Crystal, Space group, System, Functional, Remark, Result, experimental value
V₆CN₅, P2/m, +2% equibiaxial strain in (001), SCAN, -, average DOS within approximately ±0.4 eV of the Fermi level 0.808 states/eV per atom, -
Mo₄S₅Te₃, Pm, +3% axial strain in the [010] direction, HSE06@PBE, -, calculated E_g 0.7 eV, -
Al₃LaO₆, R3, -, MACE-MPA-0 (machine-learned potential), -, volume 10 Å³/atom, -
SnAuNi₂, Fm3̄m, -, DFT (r2SCAN), -, volume 14 Å³/atom, -
Sr2HfPbO6, P4/mmm, -, MACE-MPA-0 (machine-learned potential), -, volume 15 Å³/atom, -
BNT (NaBiTi₂O₆), P4/mmm, -, hybrid DFT (HSE06), -, calculated E_g 3.5 eV, "Na0.5Bi0.5TiO3 (alloy, R3c): optical gap = 3.03 eV (ceramic, direct-gap Tauc plot, UV-visible Tauc plot)"
ReMo₃S₈, Pmm2, -3% equibiaxial strain in (010), GFN1-xTB (tight binding), doubtful: it relaxed to a cell whose proportions differ from the given one's by over 8%, average DOS within approximately ±0.4 eV of the Fermi level 0.234 states/eV per atom; energy difference ΔE with respect to the unstrained lattice 18.71 meV atom⁻¹; avg. in-plane stress (+ = tension) -5.732 GPa, -
Zn₄Mg₂SSe₅, P3m1, -, PW91, -, effective mass of electrons 0.14 m0, -
bismuth chromite (BiCrO₃), R32, -1% axial strain in the [0001] direction, DFT (PBEsol), -, lowest ω_opt(Γ) (< 0 if imaginary) 80.64 cm^-1, -
AlGaNP, P3m1, -3% axial strain in the [112̄0] direction, DFT (PBEsol), -, volume 15 Å³/atom, -
FePbO₂, P4/mmm, -, DFT (PBEsol), doubtful: it includes the strain energy of another functional's geometry, E_f -1.0 eV per atom, -
Al₂GaInO₆, R3, at 7.5 GPa, WC, -, harmonic mean of the directional hole effective masses 1.698 m0, -